First-principles data

## vapor-phase conversion of SiHCl3 and In(CH3)3 into SiCl3CH3 and InH(CH3)2 by exchange of ligands
transition-state theory with Eckart tunneling on CCSD(T)//ωB97X-D3(BJ) results
remark: not checked against measurements; its basis overbinds saddles with such heavy atoms, so the barrier is probably too low
log10 of the bimolecular rate constant in cm³/(molecule·s) at 100 °C (high-pressure limit): -28.4
log10 of the bimolecular rate constant in cm³/(molecule·s) at 200 °C (high-pressure limit): -25.8
log10 of the bimolecular rate constant in cm³/(molecule·s) at 300 °C (high-pressure limit): -24.0
log10 of the bimolecular rate constant in cm³/(molecule·s) at 400 °C (high-pressure limit): -22.7